[r2SCAN+rVV10] Ba4 O2 Rh1 in Cmcm: permittivity at 633 nm (ε1) = 4.2, permittivity at 633 nm (ε2) = 16
[r2SCAN] La2Ni5Si3 in Ibam: unscreened plasma energy of free electrons = 2.67 eV, least unscreened plasma energy over polarisations = 2.10 eV, lowest plasmon = 14.82 eV, plasmonic quality −ε1/ε2 at 633 nm = 0.29, sunlight absorbed by an opaque piece = 40 %, daylight through a 10 nm film = 33 %